At the r2SCAN meta-GGA level, tetragonal Al8Cu4Ca in I4/mmm shows a ρ (I ∥ a) at 300 K of 10 μΩ·cm and a c-axis resistivity at 300 K of 9.8 μΩ·cm.

At the r2SCAN meta-GGA level, tetragonal Ru2CaAs2 in I4/mmm shows a ρ (I ∥ a) at 300 K of 28 μΩ·cm and a c-axis resistivity at 300 K of 16 μΩ·cm.

According to r2SCAN meta-GGA, hexagonal Sc10Ge3Si3 in P-62m has a ρ (I ∥ a) at 300 K of 84 μΩ·cm and a c-axis resistivity at 300 K of 120 μΩ·cm.

At the PBEsol + spin-orbit coupling level, tetragonal BiZrSc in P4/nmm shows a ρ (I ∥ a) at 300 K of 39 μΩ·cm and a c-axis resistivity at 300 K of 140 μΩ·cm.

At the r2SCAN meta-GGA level, D019 InTi3 shows a ρ (I ∥ a) at 300 K of 100 μΩ·cm and a c-axis resistivity at 300 K of 45 μΩ·cm.

At the PBEsol + spin-orbit coupling level, BaPdSb2 in Cmcm shows a ρ (I ∥ a) at 300 K of 34 μΩ·cm, a b-axis resistivity at 300 K of 100 μΩ·cm and a c-axis resistivity at 300 K of 26 μΩ·cm.

According to PBEsol + spin-orbit coupling, tetragonal Al4Au3PdSr2 in P-4m2 has a ρ (I ∥ a) at 300 K of 24 μΩ·cm and a c-axis resistivity at 300 K of 62 μΩ·cm.

According to DFT (PBEsol), orthorhombic Ni4Mn in Immm has a ρ (I ∥ a) at 300 K of 18 μΩ·cm, a b-axis resistivity at 300 K of 28 μΩ·cm and a c-axis resistivity at 300 K of 39 μΩ·cm.